Q: What does r2SCAN+rVV10 give for a Si atom (in Cl2Si; bonded to 2 Cl, and to 3 Pd of the surface) of reacted SiH2Cl2 (split into Cl2Si (on Pd) and 2 × H (on Pd)) on adsorbate-free Pd (111) facet (surface coverage 0.95 nm⁻²) (remark: other products may be lower)?
A: The min. Si-Cl bond distance is 2.06 Å, the d$_{max}$(Si–Cl) is 2.09 Å, the shortest Si–Pd bond length to the surface is 2.25 Å, the longest Si–Pd bond length to the surface is 2.61 Å and the z coordinate relative to the highest non-hydrogen atom of the slab without adsorbate is 1.8 Å.